compound & symmetry & functional & average volume per atom [Å³ per atom] \\
\hline
Hf$_{4}$TeO$_{11}$ & P$\bar{1}$ & HSE06 hybrid DFT & 14.7 \\